Computed values

Task: estimate the TM result for a sheet of CoTeI (C2/m) (1 layer) (remark: doubtful: it includes the strain energy of another functional's geometry).
Answer: formation energy per atom -0.26 eV per atom